Calculated properties

With PBE, we obtain for V₃Al₃Bi₂Sb (space group #5) an average distance from Bi to its 14 nearest neighbors of 3.089 Å and an average distance from Sb to its 14 nearest neighbors of 3.074 Å.